rhombohedral ordered Cd₀.₂₅Zn₀.₇₅Se (R3m) | GGA-PBE | density ρ: 5.159 g/cc | mean nearest-neighbour (NN) spacing: 2.504 Å | unit-cell parameter a: 4.132 Å | c lattice constant: 40.78 Å | avg. NN distance at the Se site (4 neighbors): 2.539 Å